Calculated properties

With r2SCAN, we obtain for a melt-quenched Ta<sub>2</sub>N film of about 10 Å thickness between two fcc Rh(111) crystals (lowest-E of 3 small samples, bottom → top, close-packed rows ∥, leads aligned) (remark: a learned potential made the glass; the film has at least partly crystallized) a Bader charge transfer per unit area, bottom Rh (positive when this Rh donates electrons) of -6.7 e/nm², a Bader charge transfer per unit area, Ta<sub>2</sub>N (positive when the Ta<sub>2</sub>N donates electrons) of 13.5 e/nm² and an areal Bader charge density of the top Rh of -6.8 e/nm². With r²SCAN+rVV10, we obtain for the band of the bend of OH bonded to Si (mixed with the Si-O stretch of OH bonded to Si; motion of the slab's own bonds; the lower in wavenumber of 2 such; one mode per cell) at the reacting site before the step O-SiMe3* + BCl3 → O-BCl2* + SiMe3Cl (earlier: SiMe3(NMe2) binds at O-H and loses NMe2 as HNMe2) on α-cristobalite SiO2(101) with 4.9 single silanols per nm² (1.6 nm² cell) (remark: such values missed their lab check in r2SCAN+rVV10) an ω<sub>harm</sub> of 885 cm⁻¹. With HSE06, we obtain for Ta on Cd's site in zinc-blende CdTe in F-43m a zero-phonon energy for electron capture at a centre of charge +2 of 1.17 eV, a lattice relaxation energy for electron capture by the +2 charge state of 0.21 eV, an average vibrational quantum for electron capture by a centre of charge +2 of 16 meV, a lower limit on the Huang–Rhys factor for electron capture by a center of charge +2 of 13.0, a classical electron capture barrier ΔE<sub>b</sub> (initial charge +2) of 1.10 eV and a PL band maximum ħω_max for radiative capture of a CBM electron in charge state +2 of 0.96 eV. Calculations on an In atom (neighbours O at 2.08, 2.11, 2.14 and 2.33 Å; H at 1.81 Å; nearest metal In at 3.28 Å; 1.81 Å from the defect) at an O vacancy holding two H (charge 0; as two H on metals; the missing O was bonded to 4 In; nearest metals In at 2.0 Å, In at 2.2 Å, In at 2.3 Å, In at 2.4 Å and In at 3.3 Å) in amorphous In<sub>2</sub>O<sub>3</sub> with LAK on r²SCAN geometries (remark: such values missed their lab check, which had only other elements; a learned potential made the glass) yield a QCC C_Q for In-115 of -268 MHz and a quadrupolar asymmetry parameter η<sub>Q</sub> of 0.23.